DFT results

## ordered Hf0.8Ti0.2N in C2/m, monoclinic, neutral N vacancy (next to 6 Hf), 30-atom supercell, referenced to the pure elements
PET-OMat-S (machine-learned potential) results
defect formation enthalpy ΔHf: 3.56 eV